* Al2PSb (Pmc21), -1.2% uniaxial strain along [001]: hybrid DFT (HSE06) calculated bandgap 1.46 eV
* GaCsGeSeS3 (P1): DFT (LDA) calculated bandgap 1.50 eV